zirconium germanate (ZrGeO₄) (space group No. 15), Hf_Zr defect, substitution level 1/4 | SCAN | theoretical width of the largest electronic gap close to E_F 4.588 eV | theoretical HOMO-LUMO gap 4.588 eV